Computed values

[r2SCAN+rVV10] PbFe₄As₁₀O₂₂ [P-1, #2], (001) in-plane biaxial strain of +1% (remark: not the ground state): calculated band gap = 0.92 eV